Computed values

compound; case; method; remark; result
wet-etch step in which aqueous OH⁻ cleaves Si(OH)₂F-H at the Si-H bond; 3 additional explicit H₂O, etchant at 1 mol L⁻¹, associative reaction path; r2SCAN-D4/SMD//B3LYP-D4; "this method missed its lab check; the change with temperature is unreliable"; log10 k (Eyring, per bond, k in s⁻¹, 80 °C, 1 M etchant) 6.5
breaking of the silicon-silicon bond in SiH₂(OH)-SiH₃ (a molecular model of silicon) by HF under aqueous conditions; 3 additional explicit H₂O, etchant at 1 mol L⁻¹, associative reaction path; ωB97M-V/C-PCM//B3LYP-D4; "this method missed its lab check; the change with temperature is unreliable"; log10 k (Eyring, per bond, k in s⁻¹, 80 °C, 1 M etchant) -2.1
HF₂⁻-mediated Ga–O bond scission in the Ga₂O₃ model cluster Ga(OH)₂(H₂O)-OGa(OH)₂(H₂O) in water; 1 M etchant, 3 more waters treated explicitly, bond from the metal to the incoming group forms first; LC-ωPBE-D3(BJ)/SMD//B3LYP-D4; "this method missed its lab check; the change with temperature is unreliable; rough, as its top isn't a saddle; the metal has fewer neighbors than in many solids, so may react far more easily than its film; the metal may hold too few waters; ωB97M-V's barriers on metals are below measured ones; forms with a further bridge, which can be much lower, were left out"; log10 k (Eyring, per bond, k in s⁻¹, 80 °C, 1 M etchant) 8.3
H₃O⁺-assisted Si–Ge bond oxidation by H₂O₂ in aqueous solution for the SiH₂(GeH₃)-GeH₃ cluster model of SiGe; +3 explicit H2O, [preassociated etchant] = 1 M, one-step oxidation; ωB97M-V/C-PCM//B3LYP-D4; "this method missed its lab check; the change with temperature is unreliable; ωB97M-V's barriers for Ge and SiGe are far above those from measured etch rates"; log10 of the reaction rate per bond in 1/s from the Eyring equation at 80 °C with the preassociated etchant complex at 1 M -8.9
the aqueous cleavage of the Hf-N bond of Hf(OH)3-NH2 (a cluster model of the oxidised surface of a nitride of Hf) by HCl; 3 further explicit waters, etchant at 1 mol/L, its parts already together, a path on which the metal first binds the new group; PBE0-D3(BJ)/SMD//B3LYP-D4; "this method missed its lab check; the change with temperature is unreliable; the metal has fewer neighbors than in many solids, so may react far more easily than its film; the metal may hold too few waters; ωB97M-V's barriers on metals are below measured ones"; log10 of the reaction rate per bond in 1/s from the Eyring equation at 80 °C with the preassociated etchant complex at 1 M 4.2
the aqueous cleavage of the In-As bond of In(OH)2(H2O)-AsH2 (a cluster model of InAs) by HCl; 3 further explicit waters, etchant at 1 mol/L, its parts already together, a path on which the metal first binds the new group; ωB97M-V/C-PCM//B3LYP-D4; "this method missed its lab check; the change with temperature is unreliable; the metal has fewer neighbors than in many solids, so may react far more easily than its film; the metal may hold too few waters; ωB97M-V's barriers on metals are below measured ones"; log10 of the reaction rate per bond in 1/s from the Eyring equation at 80 °C with the preassociated etchant complex at 1 M -4.9
HF-aided reaction of liquid water with Si(SiH₃)₃-Cl (a cluster model of silicon after a halogen etch) that breaks the Si-Cl bond; 3 additional explicit H₂O, etchant at 1 mol L⁻¹, associative reaction path; LC-ωPBE-D3(BJ)/SMD//B3LYP-D4; "this method missed its lab check; the change with temperature is unreliable; the vibrations don't confirm a saddle"; log10 k (Eyring, per bond, k in s⁻¹, 80 °C, 1 M etchant) 5.8
aqueous cleavage of the Ti-N bond of Ti(OH)3-NHTi(OH)3 (a cluster model of the oxidised surface of a nitride of Ti) by HO2⁻ (keeping its O-O bond); 1 M etchant, 3 more waters treated explicitly, bond from the metal to the incoming group forms first; LC-ωPBE-D3(BJ)/SMD//B3LYP-D4; "this method missed its lab check; the change with temperature is unreliable; a lower path may exist; the metal has fewer neighbors than in many solids, so may react far more easily than its film; the metal may hold too few waters; ωB97M-V's barriers on metals are below measured ones; forms with a further bridge, which can be much lower, were left out"; log10 k (Eyring, per bond, k in s⁻¹, 80 °C, 1 M etchant) 6.7
the aqueous oxidation of the Si-Si bond of Si(SiH3)2(OH)-SiH3 (a cluster model of silicon) by H2O2 with H3O⁺; 3 further explicit waters, etchant at 1 mol/L, its parts already together, one-step oxidation; ωB97M-V/C-PCM//B3LYP-D4; "this method missed its lab check; the change with temperature is unreliable"; log10 of the reaction rate per bond in 1/s from the Eyring equation at 80 °C with the preassociated etchant complex at 1 M -5.2
aqueous reaction Si(OH)₂F-NHSiH₃ + HF + H₃O⁺ (Si–N cleavage, silicon nitride cluster model); 3 extra explicit H2O, [preassociated etchant] = 1 M, associative mechanism; ωB97M-V/C-PCM//B3LYP-D4; "this method missed its lab check; the change with temperature is unreliable; ωB97M-V's Si-N barriers are far below those from measured etch rates"; log10 of the reaction rate per bond in 1/s from the Eyring equation at 80 °C with the preassociated etchant complex at 1 M 6.0
OH⁻-mediated Ga–As bond scission in the GaAs model cluster Ga(OH)₂(H₂O)-AsH₂ in water; 1 further explicit water, etchant at 1 mol/L, hydrolysis; r2SCAN-D4/SMD//B3LYP-D4; "this method missed its lab check; the change with temperature is unreliable; the metal has fewer neighbors than in many solids, so may react far more easily than its film; the metal may hold too few waters; with so few waters the separated reactants lie too high, so the etchant seems too reactive; ωB97M-V's barriers on metals are below measured ones"; log10 k (Eyring, per bond, k in s⁻¹, 80 °C, 1 M etchant) -0.6
splitting of the Ge–H bond in GeH(GeH₃)₂–H (a cluster mimicking Ge) on reaction with HF under aqueous conditions; no further explicit waters, etchant at 1 mol/L, direct path with no adduct; PBE0-D3(BJ)/SMD//B3LYP-D4; "this method missed its lab check; the change with temperature is unreliable; ωB97M-V's barriers for Ge and SiGe are far above those from measured etch rates"; log10 k (Eyring, per bond, k in s⁻¹, 80 °C, 1 M etchant) -13.4
NH₃-promoted Si–N hydrolysis of the silicon nitride model cluster Si(NHSiH₃)₃-NH₂ in water; 3 additional explicit H₂O, etchant at 1 mol L⁻¹, associative reaction path; PBE0-D3(BJ)/SMD//B3LYP-D4; "this method missed its lab check; the change with temperature is unreliable; ωB97M-V's Si-N barriers are far below those from measured etch rates"; log10 k (Eyring, per bond, k in s⁻¹, 80 °C, 1 M etchant) 1.9
the aqueous cleavage of the Si-N bond of Si(OSiH3)2(OH)-NHSiH3 (a cluster model of silicon oxynitride) by HF; 3 further explicit waters, etchant at 1 mol/L, associative path; LC-ωPBE-D3(BJ)/SMD//B3LYP-D4; "this method missed its lab check; the change with temperature is unreliable; ωB97M-V's Si-N barriers are far below those from measured etch rates"; log10 k (Eyring, per bond, k in s⁻¹, 80 °C, 1 M etchant) 2.9
OH⁻-mediated Si–O bond scission in the SiO₂ model cluster Si(OSiH₃)₂(OCH₃)-OSiH₃ in water; 3 additional explicit H₂O, etchant at 1 mol L⁻¹, associative reaction path; LC-ωPBE-D3(BJ)/SMD//B3LYP-D4; "this method missed its lab check; the change with temperature is unreliable"; log10 k (Eyring, per bond, k in s⁻¹, 80 °C, 1 M etchant) 1.9
aqueous cleavage of the Si-C bond of SiF-CH2 at a corner of the cage Si4(CH2)6, whose other corners bear H (a cluster model of SiC) by water; pure water, 3 explicit water molecules added, via the associative pathway; r2SCAN-D4/SMD//B3LYP-D4; "this method missed its lab check; the change with temperature is unreliable"; "log10 of the reaction rate per bond in 1/s from the Eyring equation for pure water at 80 °C -14.6; log10 of the reaction rate per bond in 1/s from the Eyring equation for pure water at 160 °C -10.8"
aqueous cleavage of the Ga-N bond of [Ga(OH)3-NH2]⁻ (a cluster model of GaN in an alkali) by HF with H3O⁺; microsolvated by 3 additional H2O, c(preassociated etchant) = 1 mol/L, entering ligand first adds to the metal center; ωB97M-V/C-PCM//B3LYP-D4; "this method missed its lab check; the change with temperature is unreliable; the metal has fewer neighbors than in many solids, so may react far more easily than its film; the metal may hold too few waters; ωB97M-V's barriers on metals are below measured ones"; log10 of the reaction rate per bond in 1/s from the Eyring equation at 80 °C with the preassociated etchant complex at 1 M 8.2
NH₃-assisted hydrolysis of the Si–O bond in Si(CH₃)(OH)₂-OSiH₃ (a low-k organosilicate cluster model) in aqueous solution; 3 additional explicit H₂O, etchant at 1 mol L⁻¹, associative reaction path; LC-ωPBE-D3(BJ)/SMD//B3LYP-D4; "this method missed its lab check; the change with temperature is unreliable"; log10 k (Eyring, per bond, k in s⁻¹, 80 °C, 1 M etchant) 0.7
aqueous cleavage of the Si-N bond of Si(NH2)2(OH)-NHSiH3 (a cluster model of silicon nitride) by H2O2 (keeping its O-O bond); 3 additional explicit H₂O, etchant at 1 mol L⁻¹, associative reaction path; LC-ωPBE-D3(BJ)/SMD//B3LYP-D4; "this method missed its lab check; the change with temperature is unreliable; ωB97M-V's Si-N barriers are far below those from measured etch rates"; log10 k (Eyring, per bond, k in s⁻¹, 80 °C, 1 M etchant) 2.0
cleavage of the Si–Si bond in the Si cluster model Si(SiH₃)₂(OH)-SiH₃ by aqueous HF₂⁻; 3 additional explicit H₂O, etchant at 1 mol L⁻¹, associative reaction path; LC-ωPBE-D3(BJ)/SMD//B3LYP-D4; "this method missed its lab check; the change with temperature is unreliable; rough, as its top isn't a saddle"; log10 k (Eyring, per bond, k in s⁻¹, 80 °C, 1 M etchant) -3.1
the aqueous cleavage of the Ga-P bond of Ga(OH)2(H2O)-PH2 (a cluster model of GaP) by HF; no further explicit waters, etchant at 1 mol/L, a path on which the metal first binds the new group; r2SCAN-D4/SMD//B3LYP-D4; "this method missed its lab check; the change with temperature is unreliable; the metal has fewer neighbors than in many solids, so may react far more easily than its film; the metal may hold too few waters; ωB97M-V's barriers on metals are below measured ones"; log10 k (Eyring, per bond, k in s⁻¹, 80 °C, 1 M etchant) 3.5
H₂PO₄⁻-assisted hydrolysis of the Si–O bond in Si(OSiH₃)₂F-OSiH₃ (SiO₂ cluster model) in aqueous solution; 3 additional explicit H₂O, etchant at 1 mol L⁻¹, associative reaction path; PBE0-D3(BJ)/SMD//B3LYP-D4; "this method missed its lab check; the change with temperature is unreliable"; "log10 k (Eyring, per bond, k in s⁻¹, 80 °C, 1 M etchant) 2.9; log10 k (Eyring, per bond, k in s⁻¹, 160 °C, 1 M etchant) 2.9"
the aqueous cleavage of the Sn-O bond of Sn(OH)3-OIn(OH)2(H2O) (a cluster model of an oxide of In, Ga, Zn or Sn, such as IGZO or ITO) by OH⁻; 3 further explicit waters, etchant at 1 mol/L, hydrolysis; PBE0-D3(BJ)/SMD//B3LYP-D4; "this method missed its lab check; the change with temperature is unreliable; the metal has fewer neighbors than in many solids, so may react far more easily than its film; the metal may hold too few waters; ωB97M-V's barriers on metals are below measured ones; forms with a further bridge, which can be much lower, were left out"; log10 k (Eyring, per bond, k in s⁻¹, 80 °C, 1 M etchant) 7.2
the aqueous cleavage of the Ge-H bond of GeH2(SiH3)-H (a cluster model of SiGe) by OH⁻; 3 further explicit waters, etchant at 1 mol/L, direct path with no adduct; PBE0-D3(BJ)/SMD//B3LYP-D4; "this method missed its lab check; the change with temperature is unreliable; ωB97M-V's barriers for Ge and SiGe are far above those from measured etch rates"; log10 k (Eyring, per bond, k in s⁻¹, 80 °C, 1 M etchant) -6.5
silicon nitride wet-etch step in which aqueous H₃O⁺ breaks the Si-N bond of the model cluster Si(NH₂)₂(OH)-NH₂ by acid hydrolysis; 3 additional explicit H₂O, etchant at 1 mol L⁻¹, associative reaction path; ωB97M-V/C-PCM//B3LYP-D4; "this method missed its lab check; the change with temperature is unreliable; ωB97M-V's Si-N barriers are far below those from measured etch rates"; "log10 k (Eyring, per bond, k in s⁻¹, 80 °C, 1 M etchant) 8.7; log10 k (Eyring, per bond, k in s⁻¹, 160 °C, 1 M etchant) 9.0"
the aqueous cleavage of the Si-N bond of Si(NH2)F2-NHSiH3 (a cluster model of silicon nitride) by OH⁻; 3 further explicit waters, etchant at 1 mol/L, associative path; DLPNO-CCSD(T)/CBS//B3LYP-D4 plus ωB97M-V/SMD solvation; "this method missed its lab check; the change with temperature is unreliable; ωB97M-V's Si-N barriers are far below those from measured etch rates"; log10 k (Eyring, per bond, k in s⁻¹, 80 °C, 1 M etchant) 4.0
Si–Ge bond cleavage in Si(GeH₃)(OH)₂-GeH₃ (SiGe cluster model) by HF₂⁻ and NH₄⁺ in aqueous solution; 3 extra explicit H2O, [preassociated etchant] = 1 M, associative mechanism; r2SCAN-D4/SMD//B3LYP-D4; "this method missed its lab check; the change with temperature is unreliable; ωB97M-V's barriers for Ge and SiGe are far above those from measured etch rates"; log10 of the reaction rate per bond in 1/s from the Eyring equation at 80 °C with the preassociated etchant complex at 1 M 5.3
aqueous cleavage of the Si-O bond of SiF3-OSi(CH3)3 (a cluster model of a silylated oxide or low-k film) by water; pure water, 3 explicit water molecules added, via the associative pathway; LC-ωPBE-D3(BJ)/SMD//B3LYP-D4; "this method missed its lab check; the change with temperature is unreliable; a lower path may exist"; "log10 of the reaction rate per bond in 1/s from the Eyring equation for pure water at 80 °C 1.3; log10 of the reaction rate per bond in 1/s from the Eyring equation for pure water at 160 °C 2.1"
aqueous Y-O scission with F⁻ as the etching species (YF₂(H₂O)-OY(OH)₂(H₂O) cluster for Y₂O₃); 1 M etchant, 3 more waters treated explicitly, bond from the metal to the incoming group forms first; ωB97M-V/C-PCM//B3LYP-D4; "this method missed its lab check; the change with temperature is unreliable; the metal has fewer neighbors than in many solids, so may react far more easily than its film; the metal may hold too few waters; ωB97M-V's barriers on metals are below measured ones; forms with a further bridge, which can be much lower, were left out"; log10 k (Eyring, per bond, k in s⁻¹, 80 °C, 1 M etchant) 3.8
the aqueous cleavage of the Zn-O bond of Zn(OH)(H2O)2-OZn(OH)(H2O)2 (a cluster model of an oxide of In, Ga, Zn or Sn, such as IGZO or ITO) by water; 3 further explicit waters, in pure water, hydrolysis; r2SCAN-D4/SMD//B3LYP-D4; "this method missed its lab check; the change with temperature is unreliable; the metal has fewer neighbors than in many solids, so may react far more easily than its film; the metal may hold too few waters; ωB97M-V's barriers on metals are below measured ones; forms with a further bridge, which can be much lower, were left out"; "log10 of the reaction rate per bond in 1/s from the Eyring equation for pure water at 80 °C 7.5; log10 of the reaction rate per bond in 1/s from the Eyring equation for pure water at 160 °C 8.1"
splitting of the silicon–hydrogen bond of Si(SiH₃)(SnH₃)(OH)–H (a cluster mimicking SiGeSn) by the HF₂⁻ anion in water; 3 extra explicit H2O, [etchant] = 1 M, direct route, no adduct; LC-ωPBE-D3(BJ)/SMD//B3LYP-D4; "this method missed its lab check; the change with temperature is unreliable; a lower path may exist"; log10 k (Eyring, per bond, k in s⁻¹, 80 °C, 1 M etchant) -7.5
H₃PO₄-mediated Si–N bond cleavage in the Si(NH₂)(OH)₂-NHSiH₃ cluster model of SiN_x in water; 3 additional explicit H₂O, etchant at 1 mol L⁻¹, associative reaction path; r2SCAN-D4/SMD//B3LYP-D4; "this method missed its lab check; the change with temperature is unreliable; probably overstates the barrier, as another protonated group would leave first; ωB97M-V's Si-N barriers are far below those from measured etch rates"; "log10 k (Eyring, per bond, k in s⁻¹, 80 °C, 1 M etchant) 9.1; log10 k (Eyring, per bond, k in s⁻¹, 160 °C, 1 M etchant) 9.1"